SrMg2N2 (space group Pnma), (001) surface by DFT-r2SCAN -> ionisation energy 2.51 eV
Sn4GePI(110) slab (space group I-4, tetragonal) by DFT-r2SCAN -> ionisation energy 4.80 eV